{"compound": "tetragonal Tl4SnSe3", "space_group": "I4/mcm, tetragonal", "method": "r2SCAN+rVV10", "calculated band gap Eg [eV]": 0.00}
{"compound": "monoclinic Na2CaCu3O6", "space_group": "C2/m, monoclinic", "method": "DFT (r2SCAN)", "crystal density [g/cc]": 4.41, "decomposition energy (negative if stable) [meV/atom]": 22, "cohesive energy Ec [eV atom⁻¹]": 4.17, "DOS at the Fermi level [per eV per atom]": 0.35}
{"compound": "monoclinic Ga2Te3", "space_group": "Cc, monoclinic", "method": "HSEsol", "calculated band gap Eg [eV]": 1.31, "experiment": "Ga2Te3 (defect zincblende, F-43m): band gap 1.35 eV"}
{"compound": "cubic BiCoTe", "space_group": "P2_13, cubic", "method": "DFT (r2SCAN)", "V/N [A^3/atom]": 21.6}
{"compound": "tetragonal AmNiBN", "space_group": "P4/nmm, tetragonal", "method": "DFT (r2SCAN)", "ΔHf [eV atom⁻¹]": -0.95}
{"compound": "tetragonal Mg7NiO8", "space_group": "P4/mmm, tetragonal", "method": "r2SCAN+U", "total magnetic moment per atom [μB per atom]": 0.00}
{"compound": "cubic NiCr2O4", "method": "DFT (r2SCAN)", "crystal density [g/cc]": 5.27, "decomposition energy (negative if stable) [meV/atom]": 32, "cohesive energy Ec [eV atom⁻¹]": 5.33, "experiment": "density 5.27 g/cm³ (spinel)"}
{"compound": "tetragonal YMnSi", "space_group": "P4/nmm, tetragonal", "method": "DFT (r2SCAN)", "ΔHf [eV atom⁻¹]": -0.67}
{"compound": "orthorhombic Ni2MnO4", "space_group": "Cmmm, orthorhombic", "system": "transition: Curie", "method": "r2SCAN+U fit to orders", "θCW (fit to energies of magnetic configurations) [K]": -212}
{"compound": "Cs3KBr4", "space_group": "I-43m", "method": "DFT (r2SCAN)", "total magnetic moment per atom [μB per atom]": 0.00}
{"compound": "BaF2", "space_group": "P6222", "method": "DFT-PBE", "total magnetic moment per atom [μB per atom]": 0.00}
{"compound": "orthorhombic GdIr4Si", "space_group": "Cmmm, orthorhombic", "method": "DFT (r2SCAN)", "V/N [A^3/atom]": 16.7}
{"compound": "Zr2BCl2", "space_group": "P-3m1", "method": "r2SCAN+rVV10", "crystal density [g/cc]": 4.56, "decomposition energy (negative if stable) [meV/atom]": -82, "cohesive energy Ec [eV atom⁻¹]": 5.84, "DOS at the Fermi level [per eV per atom]": 0.22}
{"compound": "tetragonal IrAu4Zn5", "space_group": "P4/mmm, tetragonal", "method": "DFT (r2SCAN)", "V/N [A^3/atom]": 15.2}
{"compound": "rhombohedral Cs2Co2O5", "space_group": "R32, rhombohedral", "method": "r2SCAN+U", "energy of the lowest non-ferromagnetic order relative to the ferromagnetic state [meV per magnetic atom]": -447}
{"compound": "monoclinic K3La(AsO4)2", "space_group": "P2_1, monoclinic", "method": "DFT (r2SCAN)", "crystal density [g/cc]": 3.98, "decomposition energy (negative if stable) [meV/atom]": -38, "cohesive energy Ec [eV atom⁻¹]": 4.73}